Calculated properties

Formula & Symmetry & Case & Theory & Energy relative to the unstrained structure [meV/atom] & ⟨σ∥⟩ (tension positive) [GPa] \\
\hline
Sc2S2Te & Immm & +3% isotropic strain within the (100) plane & PET-OMAD-S (machine-learned potential) & 14.60 & 3.053 \\
GaSb (gallium(III) antimonide) & - & +1.6% isotropic strain within the (111) plane & PBEsol & 4.870 & 1.718 \\